Calculated properties

We ran PBE0@PBE on S replacing O (S_O) (site 7 of 8) in monoclinic ordered Ta₁.₅Nb₀.₅O₅ (No. 8) (substitution level 1/20) and found that its calculated maximum gap around the Fermi energy is 4.287 eV and its calculated occupied-unoccupied gap is 4.287 eV.